## tetragonal IrCo2Pt [No. 129]
DFT-r2SCAN results
cell length a: 3.762 angstrom
c: 7.385 angstrom

## trigonal Ba2YS3 [No. 164]
PET-OMAD-S (machine-learned potential) results
E_form: -2.07 eV per atom

## tetragonal Rb3IrO4 [No. 139], Pt(Ir) center, site fraction 1/4
DFT-PBEsol results
ΔE_sub: 1.11 eV

## tetragonal ordered InP0.25As0.25Sb0.5 [No. 121], neutral V(As) center, 32-atom supercell
vdW-DF3-opt1 results
computed energy gap between occupied and unoccupied states: 0.000 eV

## Hf4CN [Cmmm]
DFT-PBEsol results
E_form: -1.04 eV per atom

## rhombohedral Ge2Te3 [No. 166], isolated sheet, 1L nanosheet
DFT (LDA) results
WF: 5.05 eV

## trigonal Ba4Ir2O9 [No. 164], Br(O) center (5-fold site), site fraction 1/18
DFT-PBEsol results
density of states within about 0.4 eV of the Fermi energy: 0.480 states/eV per atom
spin polarization near the Fermi level: -15.15 %
total spin magnetic moment of the cell: 6.39 μB
maximum atom-resolved spin moment: 0.802 μB

## tetragonal BaMgBiF [No. 129]
DFT-PBEsol results
remark: without LO-TO splitting
highest-frequency Γ mode without LO–TO splitting: 267 cm^-1